Task: estimate the r2SCAN and HSE06 result for TlV5S8 (Cm, monoclinic) (remark: signs depend on the cell's orientation).
Answer: piezoelectric strain coefficient (d31) 1.2 pC/N, piezoelectric strain coefficient (d32) 0.3 pC/N, piezoelectric strain coefficient (d33) -1.0 pC/N and piezoelectric strain coefficient (d35) -3.4 pC/N

Q: What does r2SCAN give for MgTiF6 (R-3) (at 300 K)?
A: The lattice thermal conductivity (a) is 3.8 W/(m K), the lattice thermal conductivity (b) is 3.8 W/(m K) and the lattice thermal conductivity (c) is 4.8 W/(m K).